Simulation summary

Within rev-vdW-DF2//r²SCAN+rVV10, the reaction [C5H6O2]H* + TiCl4 → [C5H6O2]TiCl3* + HCl at a full inhibitor layer of acetylacetone (enol) (bound by Hacac → C5H7O2* + ½ H2; 2.5 per nm²) on bare Ru(0001) slab (1.57 nm² surface unit cell) (remark: not checked against measurements; the top may be a constrained point on the way into the layer) is found to have a transition-state energy referenced to the reactants at infinite separation of -0.35 eV.

The reaction N-H* + Ru(dmpd)2 → N-Ru(dmpd)* + Hdmpd (Ru(dmpd)2 = bis(2,4-dimethylpentadienyl)ruthenium) at a full inhibitor layer of acetylacetone (enol) (bound by Hacac + NH2* → C5H7O2* + NH3; 3.4 per nm²) on non-crystalline Si3N4 with 4.3 surface NH2 and 4.3 surface NH per square nanometer (1.16 nm² surface unit cell) was studied in r²SCAN+rVV10 (remark: not checked against measurements; from a constrained structure, not a true saddle; its edge-sharing tetrahedra may be unusually reactive; one patch of a glass that a learned potential made; the slab has a lower form), where its transition-state energy referenced to the reactants at infinite separation equals 9.03 eV, its ETS − EIS, with the adsorbed state as initial state (IS) equals 9.71 eV and its shift of the transition-state energy by the inhibitor, inhibited less uninhibited surface, each at its best site equals 8.74 eV.

Within HSE06-D3(BJ)//r²SCAN+rVV10, the reaction O-H* + HfCp(OMe)3 → O-Hf(C5H5)(OMe)2* + MeOH (HfCp(OMe)3 = (cyclopentadienyl)trimethoxohafnium) at a full inhibitor layer of bis(dimethylamino)dimethylsilane (bound by SiMe2(NMe2)2 + H* → SiC4H12N* + C2H7N; 1.7 per nm²) on OH-terminated amorphous HfO2 (6.7 OH nm⁻²) (1.19 nm² surface unit cell) (remark: not checked against measurements; includes a rearrangement of the surface; one patch of a glass that a learned potential made; the top may be a constrained point on the way into the layer) is found to have a transition-state energy referenced to the reactants at infinite separation of -0.14 eV and a shift of the transition-state energy by the inhibitor, inhibited less uninhibited surface, each at its best site of 1.80 eV.

The reaction HfCl4 → HfCl3* + Cl* at a full inhibitor layer of trimethoxy(propyl)silane (bound by Si(nPr)(OMe)3 → SiC5H13O2* + CH2O* + ½ H2; 2.0 per nm²) on bare W(110) slab (1.48 nm² surface unit cell) was studied in optB88-vdW//r²SCAN+rVV10 (remark: not checked against measurements; a lower path may exist; the inhibitors move aside, over an unknown barrier; the top may be a constrained point on the way into the layer), where its transition-state energy referenced to the reactants at infinite separation equals -0.53 eV and its shift of the transition-state energy by the inhibitor, inhibited less uninhibited surface, each at its best site equals 1.92 eV.

Within rev-vdW-DF2//r²SCAN+rVV10, the reaction Mo(CO)6 → Mo(CO)5* + CO at a full inhibitor layer of butyltrihydroxysilane (bound by Si(nBu)(OH)3 + H* → SiC4H11O2* + H2O; 2.8 per nm²), less one molecule per cell, on OH-terminated amorphous SiO2 (4.1 OH nm⁻²) (1.45 nm² surface unit cell) (remark: not checked against measurements; an unconfirmed saddle; one patch of a glass that a learned potential made; the slab has a lower form) is found to have a transition-state energy referenced to the reactants at infinite separation of 0.71 eV, an ETS − EIS, with the adsorbed state as initial state (IS) of 1.37 eV and a shift of the transition-state energy by the inhibitor, inhibited less uninhibited surface, each at its best site of 0.19 eV.

The reaction O-H* + Mo(MeCp)(CO)2(NO) → O-Mo(CO)2(NO)* + MeCpH (Mo(MeCp)(CO)2(NO) = dicarbonyl(methylcyclopentadienyl)(nitrosyl)molybdenum) at a full inhibitor layer of aniline (bound by aniline + OH* → C6H6N* + H2O; 4.5 per nm²), less one molecule per cell, on OH-terminated amorphous Al2O3 (7.2 OH nm⁻²) (1.11 nm² surface unit cell) was studied in r²SCAN+rVV10 (remark: not checked against measurements; from a constrained structure, not a true saddle; one patch of a glass that a learned potential made; the slab has a lower form), where its transition-state energy referenced to the reactants at infinite separation equals 4.17 eV, its ETS − EIS, with the adsorbed state as initial state (IS) equals 4.82 eV and its shift of the transition-state energy by the inhibitor, inhibited less uninhibited surface, each at its best site equals 3.99 eV.

The reaction [C2F3O2]* + MoCl5 → Cl* + [C2F3O2]MoCl4* at a full inhibitor layer of CF3COOH (bound by CF3COOH → C2O2F3* + ½ H2; 5.6 per nm²), less one molecule per cell, on TiN(100) (clean surface) (1.78 nm² surface unit cell) was studied in optB88-vdW//r²SCAN+rVV10 (remark: not checked against measurements; from a constrained structure, not a true saddle), where its transition-state energy referenced to the reactants at infinite separation equals 1.47 eV and its ETS − EIS, with the adsorbed state as initial state (IS) equals 2.09 eV.

The reaction Mo(CO)6 → Mo(CO)5* + CO* at a full inhibitor layer of 2,2,6,6-tetramethyl-3,5-heptanedione (enol) (bound by Hthd → C11H19O2* + ½ H2; 1.3 per nm²), less one molecule per cell, on bare Mo(110) slab (1.54 nm² surface unit cell) was studied in r²SCAN+rVV10 (remark: not checked against measurements; from a constrained structure, not a true saddle), where its transition-state energy referenced to the reactants at infinite separation equals -5.36 eV, its ETS − EIS, with the adsorbed state as initial state (IS) equals 0.04 eV and its shift of the transition-state energy by the inhibitor, inhibited less uninhibited surface, each at its best site equals -0.04 eV.

Within r²SCAN+rVV10, the reaction O-H* + HfCl4 → O-HfCl3* + HCl at a full inhibitor layer of pyridine (bound by pyridine + H* → C5H6N*; 1.4 per nm²) on amorphous TiO2 with 4.1 OH per nm² (1.46 nm² cell) (remark: not checked against measurements; from a constrained structure, not a true saddle; includes a rearrangement of the surface; one patch of a glass that a learned potential made; the reference layer relaxed to a lower form) is found to have a transition-state energy referenced to the reactants at infinite separation of -1.37 eV, an ETS − EIS, with the adsorbed state as initial state (IS) of 0.28 eV and a shift of the transition-state energy by the inhibitor, inhibited less uninhibited surface, each at its best site of 0.11 eV.

Within r²SCAN+rVV10, the reaction P-O + NH3 → P-NH2 + H-O of one molecule with one P-O bond in P2O5-SiO2 glass with an atomic ratio Si:P of 8:1 (model composition Si32P4O74) (one bond selected for low ETS, r = 1.59 Å, CN(attacked P) = 4 O, CN(leaving O) = 2 P, θ(P–O–P) = 132°) (remark: barely checked against measurements; the glass is a bond-switching model; probably about 0.2 eV too low, to judge by coupled cluster on molecules; the highest of 2 saddles; a higher saddle may lie on the way) is found to have a ΔE‡ (relative to the separated gas molecule and glass) of 1.00 eV and an Ea (from the molecule's lowest state next to the bond) of 1.39 eV.